Within rev-vdW-DF2, the H2O adsorption complex on clean Cu(111) (adsorbed as the whole molecule, 1.14 per square nanometre) (remark: the same calculation in r2SCAN+rVV10 missed its lab check) is found to have an adsorption energy (negative if bound) of -0.31 eV.

Within rev-vdW-DF2//r2SCAN+rVV10, MoF6/fluorinated w-ZnO(10-10) (11.9 F nm⁻²) (adsorbed as the whole molecule, 0.75 per square nanometre) (remark: not checked against measurements; partly dissociated, with a bond stretched by over 18%; the surface is metastable, as it has a lower form; at best metastable, as a reacted form is lower in r2SCAN+rVV10; a bond of the surface opens) is found to have an adsorption energy (negative if bound) of -0.31 eV.

HfCl4 adsorbed on β-Si3N4(0001) with 6.0 Si-H and 6.0 NH per nm² (coverage 0.67 per nm², intact) was studied in RPA+rSE@PBEsol//r2SCAN+rVV10 (remark: not checked against measurements), where its adsorption energy (negative if bound) equals -0.68 eV.

Hf(OMe)4 adsorbed on Si0.5Ge0.5(100)-(2×1), with one H on each dimer atom (adsorbed as the whole molecule, 0.82 per square nanometre) was studied in RPBE-D3//r2SCAN+rVV10 (remark: not checked against measurements; one random arrangement of the alloy; counts from the monomer, though the vapour can be largely dimers; at best metastable, as a reacted form is lower in r2SCAN+rVV10), where its adsorption energy (negative if bound) equals -0.52 eV.

CO2 adsorbed on α-cristobalite SiO2(101) with a mixed termination of 2.4 trimethylsiloxy and 2.4 OH nm⁻² (adsorbed as the whole molecule, 0.61 per square nanometre) was studied in ωB97M-V//r2SCAN+rVV10 (remark: not checked against measurements; one of several forms of this termination; at best metastable, as a reacted form is lower in r2SCAN+rVV10), where its adsorption energy (negative if bound) equals -0.40 eV.

NH3/W(110) was studied in optB88-vdW//rev-vdW-DF2 (remark: the same calculation in rev-vdW-DF2 missed its lab check), where its adsorption energy (negative if bound) equals -1.20 eV.

BH3 on clean Si(100)-p(2×2) with buckled dimers (adsorbed as the whole molecule, 0.85 per square nanometre) was studied in RPBE-D3//r2SCAN+rVV10 (remark: the same calculation in r2SCAN+rVV10 missed its lab check; partly dissociated, with a bond stretched by over 18%; counts from the monomer, though the vapour can be largely dimers), where its adsorption energy (negative if bound) equals -1.83 eV.

Within rev-vdW-DF2, BuNH2 adsorbed on Ru(0001), with a full layer of H in fcc hollows (adsorbed as the whole molecule, 0.99 per square nanometre) (remark: not checked against measurements) is found to have an adsorption energy (negative if bound) of -0.66 eV.